Calculated properties

Ti(0001) (clean surface), ordered monolayer of the carboxylic acid C5H10O2 (R-COOH → RCOO* + ½ H2, R = butyl), areal density 3.85 nm⁻², 2-molecule supercell by BEEF-vdW on rev-vdW-DF2 geometries (remark: this kind of calculation missed its lab check; r2SCAN+rVV10's magnetism here may be an artefact; such changes were mostly too negative; a carboxylate has bent over, and binds through its carbon too; without spin, though the layer may be magnetic) → change in work function after coating (Δφ) -1.38 eV
reaction [WO2(C2O4)(OH)(H2O)]⁻ + C2H2O4 ⇌ [WO2(C2HO4)(C2O4)(H2O)]⁻ + H2O in aqueous solution, ligand, in any protonation state: oxalate by DLPNO-CCSD(T)/CBS//B3LYP-D4 plus ωB97M-V/SMD solvation with no outer waters (remark: not checked against measurements, and ωB97M-V/SMD's mean absolute error on binding constants is 9.3 log units) → log K value for the reaction at 25 °C -1.5
O(2×2)/Ru(0001) surface with hcp-site O at 1/4 ML coverage, C atom (in C6H6, which has no bond to the surface; bonded to H and 2 C; one of 6 alike) of reacted (benzene)(1,3-cyclohexadiene)ruthenium (split into C6H8Ru (on O and Ru) and C6H6 (with no bond to the surface)), adsorption density 0.99 nm⁻² by PBEsol ΔSCF on r2SCAN+rVV10 geometries (remark: not checked against measurements; other products may be lower; a charge-transfer final state, so the main line may lie higher) → core-level C 1s binding-energy shift (relative to C bonded to H, 2 C and Ru in gaseous Ru(C6H6)(chd), a mean over 6 such atoms, after adding the adsorbate-free surface's work function) -0.89 eV
ordered Hf0.5Zr0.5O2 (Pc, no. 7), tungsten dopant on a hafnium site complexed with a silicon dopant on a hafnium site, ordered alloy, lowest-energy configuration for each charge state by r²SCAN (remark: not checked against measurements) → lowest of the three principal elastic dipole components, charge +2, Fermi level pinned to the VBM (positive = lattice dilation) -18.7 eV, intermediate principal value of the elastic dipole tensor (positive = expansive) for charge state +2, Fermi level at the VBM -6.5 eV, maximum principal elastic dipole, charge +2, E_F − E_VBM = 0 (positive for expansion) 7.7 eV
hexagonal La2O3 (P-3m1), Hf on La's site next to Zr on La's site, in its lowest form at each charge by HSE06 (remark: not checked against measurements) → variation in defect formation energy with Fermi level at the top of the valence band, charge state +2, isotropic volume change of -1.5% -100 meV, variation in defect formation energy with Fermi level at the top of the valence band, charge state +2, isotropic volume change of +1.5% 78 meV, strain-induced shift in formation energy under -2% in-plane biaxial strain on (001), q = +2, E_F = E_VBM -500 meV, strain-induced shift in formation energy under +2% in-plane biaxial strain on (001), q = +2, E_F = E_VBM 538 meV, formation enthalpy change of the defect in charge state +2 with uniaxial loading along [100] to -1% strain, preferred orientation, Fermi energy at the valence-band edge -18 meV, formation enthalpy change of the defect in charge state +2 with uniaxial loading along [100] to +1% strain, preferred orientation, Fermi energy at the valence-band edge -1 meV
the transition state of the gas-phase ligand exchange IrCl(CO)3 + SiH2Cl2 → IrH(CO)3 + SiHCl3, singlet path, step 1 of 2 by ωB97X-D3(BJ) → length of the Ir–Cl bond that is cleaved in the reaction 2.37 Å, Ir-Cl MBO (bond broken on reaction) 0.71, length of the Si–H bond that is cleaved in the reaction 1.54 Å, Si-H MBO (bond broken on reaction) 0.81, d(Ir–H) for the bond formed by the reaction 1.88 Å, Ir-H Mayer bond order (bond formed by the reaction) 0.14
molybdenum monophosphide (P-6m2, no. 187), scandium dopant on a molybdenum site by r²SCAN (remark: not checked against measurements) → dissolution energy of Sc with elemental bulk Sc and Mo as reference states -0.67 eV
Co(0001) surface, no adsorbates or surface termination groups, reaction NMe2* → NMe* + CH3* (ligand's decomposition on a metal; following HNMe2 → NMe2* + H), 0.84 nm² surface cell by RPBE//r2SCAN+rVV10 (remark: not checked against measurements) → reaction energy -0.27 eV, reaction energy into the product at the optimal site identified -0.48 eV